Calculated properties

With r²SCAN+rVV10, we obtain for a short-circuited TaN(111)/Al0.75Sc0.25N(0001)/TaN(111) capacitor with a wurtzite film and Ta-terminated electrodes (abrupt single-domain model, film of 8 cation layers, zigzag-chain ordering of the minority cation, NaCl-type TaN coherently strained to the film, at the interface where P points from the electrode into the film) (remark: not checked against measurements; an electrode reconstructed) an areal density of contacts between scandium in the film and tantalum in the electrode of 8.4 per nm², a minimum distance between Sc in the film and Ta in the electrode of 3.07 Å and an average Sc(film)–Ta(electrode) contact distance of 3.10 Å. With r²SCAN+rVV10, we obtain for a short-circuited TaC(111)/Al0.67Sc0.33N(0001)/TaC(111) capacitor with a wurtzite film and C-terminated electrodes (abrupt single-domain model, film of 8 cation layers, zigzag-chain ordering of the minority cation, NaCl-type TaC coherently strained to the film, at the interface where P points from the electrode into the film) (remark: not checked against measurements) an areal density of contacts between scandium in the film and tantalum in the electrode of 10.9 per nm², a minimum distance between Sc in the film and Ta in the electrode of 3.24 Å and an average Sc(film)–Ta(electrode) contact distance of 3.26 Å.